Calculated properties

| formula | symmetry | method | result |
|---|---|---|---|
| orthorhombic Ba2Sr2Y2Cu6O13 | Fmm2 | DFT-r2SCAN | rms displacement u_rms of Y along [100] at T = 298 K 0.066 angstrom; rms vibrational amplitude of Y in the b direction at 298 K 0.069 angstrom; root mean square atomic displacement (Y, ∥ c, 298 K) 0.077 angstrom; rms displacement u_rms of Cu along [100] at T = 298 K 0.074 angstrom; rms vibrational amplitude of Cu in the b direction at 298 K 0.070 angstrom; root mean square atomic displacement (Cu, ∥ c, 298 K) 0.091 angstrom |
| monoclinic Cs2KCo(CN)6 | P2_1/c | DFT-r2SCAN | mean polar LO phonon energy 15 meV |
| Zr3GeO8 | I-42m | DFT-r2SCAN | highest thickness-shear piezoelectric coupling K² 42.8 %; maximum effective transverse piezoelectric coefficient e31,f 3.98 C m⁻²; highest figure of merit for piezoelectric energy harvesting 56.5 GPa |
| half-Heusler LiGaSi | - | HSE06 with spin–orbit coupling | intrinsic electrical conductivity divided by the relaxation time at 300 K 0.00011 ×10¹⁸ per Ω m s; intrinsic electrical conductivity divided by the relaxation time at 600 K 0.065 ×10¹⁸ per Ω m s; intrinsic electrical conductivity divided by the relaxation time at 900 K 0.70 ×10¹⁸ per Ω m s |